Formula & Space group & Case & Method & Energy barrier to migration in three dimensions using only the diffusing ion's own sites [eV] \\
\hline
ordered In$_{1.75}$Ga$_{0.25}$O$_3$ & C2/c & In vacancy (V$_\text{In}$) diffusion, ion charge: 3, path: the easiest that leads in all three directions & r2SCAN on a learned potential's paths & 2.19 \\
ordered In$_{0.5}$Ga$_{0.5}$N & Pmc2$_1$ & In vacancy (V$_\text{In}$) diffusion, ion charge: 3, path: the easiest that leads in all three directions & r2SCAN on a learned potential's paths & 4.18 \\